{"formula": "MoReS₂Te₂", "sg": "#8", "case": "2D slab, 2 layers", "xc": "PBE+D3(BJ)", "N(E) within ~0.2 eV of E_F [states/eV per atom]": 0.431}
{"formula": "HfNiGeSi(1 0 0) slab", "sg": "#31", "case": "5.8 Å film", "xc": "DFT (LDA)", "vacuum work function [eV]": 4.49}
{"formula": "Ti₂SiGe₃(1 0 0) slab", "sg": "#5", "case": "6.5 Å film", "xc": "DFT-PBE", "N(E) within ~0.2 eV of E_F [states/eV per atom]": 0.674}
{"formula": "MgSnN₂ (magnesium tin nitride)", "sg": "#156", "case": "(112̄0) face, 5.2 Å film", "xc": "DFT-PBE", "electron affinity (EA) [eV]": 4.82}